First-principles data

A neutral missing Ga atom (V<sub>Ga</sub>) (6-fold site) in ordered In<sub>1.5</sub>Ga<sub>1.5</sub>Se<sub>4</sub> (space group R-3m) (28-atom supercell, elemental reference states) was studied in MS-B86bl (remark: doubtful: it includes the strain energy of another functional's geometry), where its energy of formation equals -0.48 eV. Within r2SCAN+rVV10, a neutral missing O atom (V<sub>O</sub>) (site 1 of 3) in Sr<sub>2</sub>CaNbO<sub>6</sub> (space group P2<sub>1</sub>/c) (40-atom supercell, elemental reference states) is found to have an energy of formation of -0.58 eV. Within r2SCAN, the neutral Pd self-interstitial (Pd<sub>i</sub>) in Ba<sub>6</sub>RhPd<sub>2</sub>Au (space group R3) (30-atom supercell, elemental reference states) is found to have an energy of formation of -0.81 eV. A neutral H interstitial in Ca2AsH (space group Cmcm) (32-atom cell, from the pure elements) was studied in PET-OMat-S (machine-learned potential), where its energy of formation equals 0.79 eV. Within LDA, a neutral C interstitial in Ag2In6Sn (space group Cm) (27-atom cell, from the pure elements) (remark: doubtful: it includes the strain energy of another functional's geometry) is found to have an energy of formation of 2.82 eV. Neutral antisite Ti on the Zr sublattice (Ti<sub>Zr</sub>) in ordered Hf<sub>0.25</sub>Zr<sub>0.5</sub>Ti<sub>0.25</sub>O<sub>2</sub> (space group C2/m) (36-atom supercell, elemental reference states) was studied in AM05 (remark: doubtful: it includes the strain energy of another functional's geometry), where its energy of formation equals 1.01 eV. A neutral missing Ga atom (Va<sub>Ga</sub>) in V<sub>2</sub>CoGa (space group P4/mmm) (32-atom supercell, elemental reference states) was studied in SOGGA11, where its energy of formation equals 2.62 eV. A neutral missing Pt atom (V<sub>Pt</sub>) in SrPt<sub>2</sub>ZnIn (space group I-4m2) (25-atom supercell, elemental reference states) was studied in HSE06 (remark: doubtful: it includes the strain energy of another functional's geometry), where its energy of formation equals 1.76 eV. A neutral Zr vacancy in Zr2InGa2 (space group P4/mbm) (30-atom cell, from the pure elements) was studied in PBEsol, where its energy of formation equals 2.56 eV. Within PBEsol, the neutral O interstitial (O<sub>i</sub>) in CsMnVCl<sub>6</sub> (space group P312) (27-atom supercell, elemental reference states) is found to have an energy of formation of 2.34 eV. A neutral N interstitial in K2ZrTaO6 (space group Fm-3m) (30-atom cell, from the pure elements) was studied in r2SCAN (remark: doubtful), where its energy of formation equals 0.40 eV. A neutral Cs vacancy in CsPdTe (space group C2/m) (36-atom cell, from the pure elements) was studied in r2SCAN, where its energy of formation equals 2.38 eV. Within PET-OMat-S (machine-learned potential), the neutral Al self-interstitial (Al<sub>i</sub>) in Ti<sub>3</sub>AlC (space group Cmcm) (30-atom supercell, elemental reference states) is found to have an energy of formation of 2.65 eV. A neutral missing Pb atom (V<sub>Pb</sub>) in Ba<sub>3</sub>ScPb<sub>2</sub>O<sub>9</sub> (space group P-3m1) (30-atom supercell, elemental reference states) was studied in PBEsol (remark: doubtful: the cell, or its vacuum, may be too small for this result), where its energy of formation equals 8.77 eV. A neutral missing Ti atom (V<sub>Ti</sub>) in TiRu<sub>2</sub>IrCo<sub>4</sub> (space group C2/m) (32-atom supercell, elemental reference states) was studied in r2SCAN, where its energy of formation equals -0.12 eV. Within r2SCAN+D3(BJ), neutral antisite S on the Sn sublattice (S<sub>Sn</sub>) (site 3 of 3) in HfSn<sub>3</sub>S<sub>6</sub>Se<sub>2</sub> (space group P3m1) (36-atom supercell, elemental reference states) is found to have an energy of formation of 3.45 eV. Within r2SCAN+rVV10, a neutral Cu-on-Ru antisite (site 2 of 2) in Ru2Ni3CuAl6 (space group P4mm) (48-atom cell, from the pure elements) (remark: doubtful) is found to have an energy of formation of 0.48 eV. Within PBEsol, neutral antisite Ti on the Ge sublattice (Ti<sub>Ge</sub>) in TiGeO<sub>4</sub> (space group P2<sub>1</sub>2<sub>1</sub>2) (24-atom supercell, elemental reference states) is found to have an energy of formation of -4.33 eV. Within PET-OMAD-S (machine-learned potential), a neutral As vacancy (site 1 of 2) in In6P2As3Sb (space group P2/m) (24-atom cell, from the pure elements) is found to have an energy of formation of 0.72 eV. A neutral Pt vacancy (11-fold site) in Pt5SnP (space group P4/mmm) (28-atom cell, from the pure elements) was studied in r2SCAN-L (remark: doubtful: it includes the strain energy of another functional's geometry), where its energy of formation equals 0.19 eV. Within PBEsol, neutral antisite In on the Zr sublattice (In<sub>Zr</sub>) (site 2 of 2) in Zr<sub>3</sub>In (space group P6<sub>3</sub>/mmc) (zirconium-rich, 32 atoms/cell) is found to have an energy of formation of 1.26 eV. Within SevenNet-0 (machine-learned potential), the neutral Li interstitial (Li<sub>i</sub>) in ordered PtS<sub>0.6</sub>Se<sub>1.2</sub>Te<sub>0.2</sub> (space group P3m1) (45-atom supercell, elemental reference states) (remark: doubtful: it includes the strain energy of another functional's geometry) is found to have an energy of formation of -1.46 eV. Neutral antisite Rh on the Ti sublattice (Rh<sub>Ti</sub>) in TiRh<sub>2</sub>Si (space group I4/mmm) (32-atom supercell, elemental reference states) was studied in SevenNet-l3i5 (machine-learned potential), where its energy of formation equals 1.31 eV. Within PBEsol, neutral antisite Ga on the Mn sublattice (Ga<sub>Mn</sub>) in TaMn<sub>4</sub>Ga (space group F-43m) (24-atom supercell, elemental reference states) is found to have an energy of formation of 0.22 eV.